Computed values

We ran r2SCAN on O-deficient site (V_O) with 2 H added, close to the a-La2O3/a-SiO2 interface (depth in a-La2O3 = 0.5 Å, relative to interface 1) (remark: one site in one model; a metastable level in HSE06; includes a wider rearrangement of the stack; the same calculation in HSE06 missed its lab check) and found that its thermodynamic transition level ε(+2/+1) relative to the valence band maximum of amorphous La2O3 is 3.53 eV.